Computed values

wurtzite beryllium oxide, migration of the Pt interstitial, path: the lowest for long-range travel within one plane, charge 0 by DFT (r2SCAN) (remark: a rival form or path lies close; it may have changed its form; not checked against measurements) → diffusion barrier at -2% equibiaxial strain in the (001) plane 1.022 eV